{"compound": "Bi4SnS7", "space_group": "P-3m1", "system": "positive charge carriers (holes)", "method": "HSE06 + spin-orbit coupling", "Seebeck coefficient S at T = 900 K and doping concentration 1e+18 cm⁻³ [uV/K]": -191, "Seebeck coefficient S at T = 900 K and doping concentration 1e+19 cm⁻³ [uV/K]": -73, "Seebeck coefficient S at T = 900 K and doping concentration 1e+20 cm⁻³ [uV/K]": 322, "Seebeck coefficient S at T = 900 K and doping concentration 1e+21 cm⁻³ [uV/K]": 154}
{"compound": "Hf3Pt4Bi2Sb2", "space_group": "I-42m", "system": "electrons in the conduction band", "method": "HSE06 + spin-orbit coupling", "Seebeck coefficient S at T = 900 K and doping concentration 1e+18 cm⁻³ [uV/K]": -309, "Seebeck coefficient S at T = 900 K and doping concentration 1e+19 cm⁻³ [uV/K]": -305, "Seebeck coefficient S at T = 900 K and doping concentration 1e+20 cm⁻³ [uV/K]": -142}
{"compound": "SrPdPt2O6", "space_group": "Cmmm", "system": "positive charge carriers (holes)", "method": "HSE06 + spin-orbit coupling", "Seebeck coefficient S at T = 900 K and doping concentration 1e+18 cm⁻³ [uV/K]": 795, "Seebeck coefficient S at T = 900 K and doping concentration 1e+19 cm⁻³ [uV/K]": 597, "Seebeck coefficient S at T = 900 K and doping concentration 1e+20 cm⁻³ [uV/K]": 399, "Seebeck coefficient S at T = 900 K and doping concentration 1e+21 cm⁻³ [uV/K]": 202}
{"compound": "CsAg(NO3)2", "space_group": "C2/m", "system": "electrons in the conduction band", "method": "r2SCAN + spin-orbit coupling", "Seebeck coefficient S at T = 900 K and doping concentration 1e+18 cm⁻³ [uV/K]": -796, "Seebeck coefficient S at T = 900 K and doping concentration 1e+19 cm⁻³ [uV/K]": -597, "Seebeck coefficient S at T = 900 K and doping concentration 1e+20 cm⁻³ [uV/K]": -399, "Seebeck coefficient S at T = 900 K and doping concentration 1e+21 cm⁻³ [uV/K]": -199}
{"compound": "SrAl2Si2", "space_group": "P-3m1", "system": "positive charge carriers (holes)", "method": "r2SCAN + spin-orbit coupling", "remark": "The undoped crystal's own electrons and holes change the coefficient by 10 μV/K or more up to 10²⁰ per cm³ at 300 K, up to 10²⁰ at 600 K and up to 10²¹ at 900 K, and the second set's often at heavier doping and lower temperature too. Those values, of which some even have their sign reversed, hang on the overlap, and on giving electrons and holes the same relaxation time. r2SCAN can close a real gap. HSE06 gives these bands no gap", "Seebeck coefficient S at T = 900 K and doping concentration 1e+18 cm⁻³ [uV/K]": -57, "Seebeck coefficient S at T = 900 K and doping concentration 1e+19 cm⁻³ [uV/K]": -56, "Seebeck coefficient S at T = 900 K and doping concentration 1e+20 cm⁻³ [uV/K]": -41, "Seebeck coefficient S at T = 900 K and doping concentration 1e+21 cm⁻³ [uV/K]": 71}
{"compound": "YIn3S6", "space_group": "P21/m", "system": "positive charge carriers (holes)", "method": "r2SCAN + spin-orbit coupling", "Seebeck coefficient S at T = 900 K and doping concentration 1e+18 cm⁻³ [uV/K]": 708, "Seebeck coefficient S at T = 900 K and doping concentration 1e+19 cm⁻³ [uV/K]": 510, "Seebeck coefficient S at T = 900 K and doping concentration 1e+20 cm⁻³ [uV/K]": 312, "Seebeck coefficient S at T = 900 K and doping concentration 1e+21 cm⁻³ [uV/K]": 116}
{"compound": "Ca2AgTaO6", "space_group": "P21/m", "system": "electrons in the conduction band", "method": "HSE06 + spin-orbit coupling", "Seebeck coefficient S at T = 900 K and doping concentration 1e+18 cm⁻³ [uV/K]": -716, "Seebeck coefficient S at T = 900 K and doping concentration 1e+19 cm⁻³ [uV/K]": -519, "Seebeck coefficient S at T = 900 K and doping concentration 1e+20 cm⁻³ [uV/K]": -323, "Seebeck coefficient S at T = 900 K and doping concentration 1e+21 cm⁻³ [uV/K]": -143}
{"compound": "lithium yttrium borohydride (LiY(BH4)4)", "space_group": "P-42m", "system": "positive charge carriers (holes)", "method": "HSE06 + spin-orbit coupling", "Seebeck coefficient S at T = 900 K and doping concentration 1e+18 cm⁻³ [uV/K]": 793, "Seebeck coefficient S at T = 900 K and doping concentration 1e+19 cm⁻³ [uV/K]": 594, "Seebeck coefficient S at T = 900 K and doping concentration 1e+20 cm⁻³ [uV/K]": 396, "Seebeck coefficient S at T = 900 K and doping concentration 1e+21 cm⁻³ [uV/K]": 202}
{"compound": "MgH4C4O6", "space_group": "C2/c", "system": "holes", "method": "r2SCAN + spin-orbit coupling", "remark": "The holes are so heavy that they may hop rather than move in bands, which the calculation assumes", "Seebeck coefficient S at T = 900 K and doping concentration 1e+18 cm⁻³ [uV/K]": 801, "Seebeck coefficient S at T = 900 K and doping concentration 1e+19 cm⁻³ [uV/K]": 603, "Seebeck coefficient S at T = 900 K and doping concentration 1e+20 cm⁻³ [uV/K]": 404, "Seebeck coefficient S at T = 900 K and doping concentration 1e+21 cm⁻³ [uV/K]": 202}
{"compound": "CuBe2GaTe4", "space_group": "I-42m", "system": "positive charge carriers (holes)", "method": "r2SCAN + spin-orbit coupling", "remark": "The undoped crystal's own electrons and holes change the coefficient by 10 μV/K or more up to 10¹⁸ per cm³ at 900 K, and the second set's often at heavier doping and lower temperature too. Those values hang on the gap, and on giving electrons and holes the same relaxation time. r2SCAN usually makes a gap too narrow. HSE06 gives these bands a gap of 1.37 eV", "Seebeck coefficient S at T = 900 K and doping concentration 1e+18 cm⁻³ [uV/K]": 565, "Seebeck coefficient S at T = 900 K and doping concentration 1e+19 cm⁻³ [uV/K]": 409, "Seebeck coefficient S at T = 900 K and doping concentration 1e+20 cm⁻³ [uV/K]": 230, "Seebeck coefficient S at T = 900 K and doping concentration 1e+21 cm⁻³ [uV/K]": 99}
{"compound": "Ge3Se2S", "space_group": "C2/m", "system": "electrons", "method": "r2SCAN + spin-orbit coupling", "remark": "The undoped crystal's own electrons and holes change the coefficient by 10 μV/K or more up to 10¹⁹ per cm³ at 300 K, up to 10¹⁹ at 600 K and up to 10²⁰ at 900 K, and the second set's often at heavier doping and lower temperature too. Those values, of which some even have their sign reversed, hang on the gap, and on giving electrons and holes the same relaxation time. r2SCAN can close a real gap. HSE06 gives these bands a gap of 0.15 eV", "Seebeck coefficient S at T = 900 K and doping concentration 1e+18 cm⁻³ [uV/K]": 38, "Seebeck coefficient S at T = 900 K and doping concentration 1e+19 cm⁻³ [uV/K]": -12, "Seebeck coefficient S at T = 900 K and doping concentration 1e+20 cm⁻³ [uV/K]": -206, "Seebeck coefficient S at T = 900 K and doping concentration 1e+21 cm⁻³ [uV/K]": -126}
{"compound": "Re2SbO6", "space_group": "C2/c", "system": "positive charge carriers (holes)", "method": "HSE06 + spin-orbit coupling", "Seebeck coefficient S at T = 900 K and doping concentration 1e+18 cm⁻³ [uV/K]": -5, "Seebeck coefficient S at T = 900 K and doping concentration 1e+19 cm⁻³ [uV/K]": -5, "Seebeck coefficient S at T = 900 K and doping concentration 1e+20 cm⁻³ [uV/K]": -6, "Seebeck coefficient S at T = 900 K and doping concentration 1e+21 cm⁻³ [uV/K]": -11}
{"compound": "ScInSnF6", "space_group": "P3m1", "system": "positive charge carriers (holes)", "method": "HSE06 + spin-orbit coupling", "remark": "The holes are so heavy that they may hop rather than move in bands, which the calculation assumes", "Seebeck coefficient S at T = 900 K and doping concentration 1e+18 cm⁻³ [uV/K]": 802, "Seebeck coefficient S at T = 900 K and doping concentration 1e+19 cm⁻³ [uV/K]": 603, "Seebeck coefficient S at T = 900 K and doping concentration 1e+20 cm⁻³ [uV/K]": 405, "Seebeck coefficient S at T = 900 K and doping concentration 1e+21 cm⁻³ [uV/K]": 203}
{"compound": "In2S5", "space_group": "Cc", "system": "positive charge carriers (holes)", "method": "r2SCAN + spin-orbit coupling", "Seebeck coefficient S at T = 900 K and doping concentration 1e+18 cm⁻³ [uV/K]": 750, "Seebeck coefficient S at T = 900 K and doping concentration 1e+19 cm⁻³ [uV/K]": 554, "Seebeck coefficient S at T = 900 K and doping concentration 1e+20 cm⁻³ [uV/K]": 356, "Seebeck coefficient S at T = 900 K and doping concentration 1e+21 cm⁻³ [uV/K]": 156}
{"compound": "FeAs4", "space_group": "C2/m", "system": "positive charge carriers (holes)", "method": "r2SCAN + spin-orbit coupling", "remark": "The undoped crystal's own electrons and holes change the coefficient by 10 μV/K or more up to 10¹⁸ per cm³ at 300 K, up to 10¹⁹ at 600 K and up to 10²⁰ at 900 K, and the second set's often at heavier doping and lower temperature too. Those values hang on the gap, and on giving electrons and holes the same relaxation time. r2SCAN usually makes a gap too narrow. HSE06 gives these bands a gap of 0.66 eV", "Seebeck coefficient S at T = 900 K and doping concentration 1e+18 cm⁻³ [uV/K]": 44, "Seebeck coefficient S at T = 900 K and doping concentration 1e+19 cm⁻³ [uV/K]": 90, "Seebeck coefficient S at T = 900 K and doping concentration 1e+20 cm⁻³ [uV/K]": 188, "Seebeck coefficient S at T = 900 K and doping concentration 1e+21 cm⁻³ [uV/K]": 101}
{"compound": "C4H6FKN2O6S", "space_group": "P-1", "system": "electrons", "method": "HSE06 + spin-orbit coupling", "remark": "The electrons are so heavy that they may hop rather than move in bands, which the calculation assumes", "Seebeck coefficient S at T = 900 K and doping concentration 1e+18 cm⁻³ [uV/K]": -774, "Seebeck coefficient S at T = 900 K and doping concentration 1e+19 cm⁻³ [uV/K]": -575, "Seebeck coefficient S at T = 900 K and doping concentration 1e+20 cm⁻³ [uV/K]": -376, "Seebeck coefficient S at T = 900 K and doping concentration 1e+21 cm⁻³ [uV/K]": -170}
{"compound": "bismuth triiodide (BiI3)", "space_group": "P-31m", "system": "positive charge carriers (holes)", "method": "r2SCAN + spin-orbit coupling", "remark": "The undoped crystal's own electrons and holes change the coefficient by 10 μV/K or more up to 10¹⁸ per cm³ at 900 K, and the second set's often at heavier doping and lower temperature too. Those values hang on the gap, and on giving electrons and holes the same relaxation time. r2SCAN usually makes a gap too narrow. HSE06 gives these bands a gap of 1.53 eV", "Seebeck coefficient S at T = 900 K and doping concentration 1e+18 cm⁻³ [uV/K]": 752, "Seebeck coefficient S at T = 900 K and doping concentration 1e+19 cm⁻³ [uV/K]": 582, "Seebeck coefficient S at T = 900 K and doping concentration 1e+20 cm⁻³ [uV/K]": 384, "Seebeck coefficient S at T = 900 K and doping concentration 1e+21 cm⁻³ [uV/K]": 192}
{"compound": "Hf3TiO8", "space_group": "I-42m", "system": "electrons in the conduction band", "method": "HSE06 + spin-orbit coupling", "Seebeck coefficient S at T = 900 K and doping concentration 1e+18 cm⁻³ [uV/K]": -804, "Seebeck coefficient S at T = 900 K and doping concentration 1e+19 cm⁻³ [uV/K]": -606, "Seebeck coefficient S at T = 900 K and doping concentration 1e+20 cm⁻³ [uV/K]": -408, "Seebeck coefficient S at T = 900 K and doping concentration 1e+21 cm⁻³ [uV/K]": -213}
{"compound": "Cu4SnP10", "space_group": "R3m", "system": "holes", "method": "HSE06 + spin-orbit coupling", "Seebeck coefficient S at T = 900 K and doping concentration 1e+18 cm⁻³ [uV/K]": 701, "Seebeck coefficient S at T = 900 K and doping concentration 1e+19 cm⁻³ [uV/K]": 555, "Seebeck coefficient S at T = 900 K and doping concentration 1e+20 cm⁻³ [uV/K]": 362, "Seebeck coefficient S at T = 900 K and doping concentration 1e+21 cm⁻³ [uV/K]": 181}
{"compound": "BaAgSb", "space_group": "P63/mmc", "system": "electrons in the conduction band", "method": "HSE06 + spin-orbit coupling", "Seebeck coefficient S at T = 900 K and doping concentration 1e+18 cm⁻³ [uV/K]": 23, "Seebeck coefficient S at T = 900 K and doping concentration 1e+19 cm⁻³ [uV/K]": -229, "Seebeck coefficient S at T = 900 K and doping concentration 1e+20 cm⁻³ [uV/K]": -262, "Seebeck coefficient S at T = 900 K and doping concentration 1e+21 cm⁻³ [uV/K]": -124}
{"compound": "Ca2Bi", "space_group": "I4/mmm", "system": "positive charge carriers (holes)", "method": "HSE06 + spin-orbit coupling", "Seebeck coefficient S at T = 900 K and doping concentration 1e+18 cm⁻³ [uV/K]": -187, "Seebeck coefficient S at T = 900 K and doping concentration 1e+19 cm⁻³ [uV/K]": -142, "Seebeck coefficient S at T = 900 K and doping concentration 1e+20 cm⁻³ [uV/K]": 227, "Seebeck coefficient S at T = 900 K and doping concentration 1e+21 cm⁻³ [uV/K]": 170}
{"compound": "SrTa2O6", "space_group": "P-31m", "system": "holes", "method": "HSE06 + spin-orbit coupling", "Seebeck coefficient S at T = 900 K and doping concentration 1e+18 cm⁻³ [uV/K]": 854, "Seebeck coefficient S at T = 900 K and doping concentration 1e+19 cm⁻³ [uV/K]": 656, "Seebeck coefficient S at T = 900 K and doping concentration 1e+20 cm⁻³ [uV/K]": 458, "Seebeck coefficient S at T = 900 K and doping concentration 1e+21 cm⁻³ [uV/K]": 261}
{"compound": "orthorhombic tantalum(V) nitride", "system": "electrons in the conduction band", "method": "r2SCAN + spin-orbit coupling", "Seebeck coefficient S at T = 900 K and doping concentration 1e+18 cm⁻³ [uV/K]": -643, "Seebeck coefficient S at T = 900 K and doping concentration 1e+19 cm⁻³ [uV/K]": -446, "Seebeck coefficient S at T = 900 K and doping concentration 1e+20 cm⁻³ [uV/K]": -255, "Seebeck coefficient S at T = 900 K and doping concentration 1e+21 cm⁻³ [uV/K]": -111}
{"compound": "SrLaAuS3", "space_group": "Cmcm", "system": "positive charge carriers (holes)", "method": "r2SCAN + spin-orbit coupling", "Seebeck coefficient S at T = 900 K and doping concentration 1e+18 cm⁻³ [uV/K]": 756, "Seebeck coefficient S at T = 900 K and doping concentration 1e+19 cm⁻³ [uV/K]": 558, "Seebeck coefficient S at T = 900 K and doping concentration 1e+20 cm⁻³ [uV/K]": 362, "Seebeck coefficient S at T = 900 K and doping concentration 1e+21 cm⁻³ [uV/K]": 184}
{"compound": "Zn3BeS4", "space_group": "I-42m", "system": "electrons in the conduction band", "method": "r2SCAN + spin-orbit coupling", "Seebeck coefficient S at T = 900 K and doping concentration 1e+18 cm⁻³ [uV/K]": -490, "Seebeck coefficient S at T = 900 K and doping concentration 1e+19 cm⁻³ [uV/K]": -299, "Seebeck coefficient S at T = 900 K and doping concentration 1e+20 cm⁻³ [uV/K]": -163}
{"compound": "cesium hexafluorobromate (CsBrF6)", "space_group": "R-3", "system": "electrons in the conduction band", "method": "r2SCAN + spin-orbit coupling", "remark": "The electrons are so heavy that they may hop rather than move in bands, which the calculation assumes", "Seebeck coefficient S at T = 900 K and doping concentration 1e+18 cm⁻³ [uV/K]": -819, "Seebeck coefficient S at T = 900 K and doping concentration 1e+19 cm⁻³ [uV/K]": -620, "Seebeck coefficient S at T = 900 K and doping concentration 1e+20 cm⁻³ [uV/K]": -422, "Seebeck coefficient S at T = 900 K and doping concentration 1e+21 cm⁻³ [uV/K]": -219}
{"compound": "ZnInAlTe3Se", "space_group": "P1", "system": "positive charge carriers (holes)", "method": "r2SCAN + spin-orbit coupling", "Seebeck coefficient S at T = 900 K and doping concentration 1e+18 cm⁻³ [uV/K]": 645, "Seebeck coefficient S at T = 900 K and doping concentration 1e+19 cm⁻³ [uV/K]": 449, "Seebeck coefficient S at T = 900 K and doping concentration 1e+20 cm⁻³ [uV/K]": 267, "Seebeck coefficient S at T = 900 K and doping concentration 1e+21 cm⁻³ [uV/K]": 125}
{"compound": "Ca3Ga4O9", "space_group": "Cmm2", "system": "positive charge carriers (holes)", "method": "r2SCAN + spin-orbit coupling", "remark": "The holes are so heavy that they may hop rather than move in bands, which the calculation assumes", "Seebeck coefficient S at T = 900 K and doping concentration 1e+18 cm⁻³ [uV/K]": 784, "Seebeck coefficient S at T = 900 K and doping concentration 1e+19 cm⁻³ [uV/K]": 586, "Seebeck coefficient S at T = 900 K and doping concentration 1e+20 cm⁻³ [uV/K]": 388, "Seebeck coefficient S at T = 900 K and doping concentration 1e+21 cm⁻³ [uV/K]": 194}
{"compound": "LaAsS", "space_group": "Pnma", "system": "electrons", "method": "HSE06 + spin-orbit coupling", "Seebeck coefficient S at T = 900 K and doping concentration 1e+18 cm⁻³ [uV/K]": -34, "Seebeck coefficient S at T = 900 K and doping concentration 1e+19 cm⁻³ [uV/K]": -73, "Seebeck coefficient S at T = 900 K and doping concentration 1e+20 cm⁻³ [uV/K]": -113}
{"compound": "AuInO2", "space_group": "R-3m", "system": "positive charge carriers (holes)", "method": "HSE06 + spin-orbit coupling", "Seebeck coefficient S at T = 900 K and doping concentration 1e+18 cm⁻³ [uV/K]": 435, "Seebeck coefficient S at T = 900 K and doping concentration 1e+19 cm⁻³ [uV/K]": 605, "Seebeck coefficient S at T = 900 K and doping concentration 1e+20 cm⁻³ [uV/K]": 414, "Seebeck coefficient S at T = 900 K and doping concentration 1e+21 cm⁻³ [uV/K]": 220}
{"compound": "Sr2ScO3F", "space_group": "P4/nmm", "system": "positive charge carriers (holes)", "method": "HSE06 + spin-orbit coupling", "Seebeck coefficient S at T = 900 K and doping concentration 1e+18 cm⁻³ [uV/K]": 751, "Seebeck coefficient S at T = 900 K and doping concentration 1e+19 cm⁻³ [uV/K]": 553, "Seebeck coefficient S at T = 900 K and doping concentration 1e+20 cm⁻³ [uV/K]": 356, "Seebeck coefficient S at T = 900 K and doping concentration 1e+21 cm⁻³ [uV/K]": 182}
{"compound": "Mg2Al2Te2S3", "space_group": "P-3m1", "system": "holes", "method": "HSE06 + spin-orbit coupling", "Seebeck coefficient S at T = 900 K and doping concentration 1e+18 cm⁻³ [uV/K]": 552, "Seebeck coefficient S at T = 900 K and doping concentration 1e+19 cm⁻³ [uV/K]": 356, "Seebeck coefficient S at T = 900 K and doping concentration 1e+20 cm⁻³ [uV/K]": 171, "Seebeck coefficient S at T = 900 K and doping concentration 1e+21 cm⁻³ [uV/K]": 56}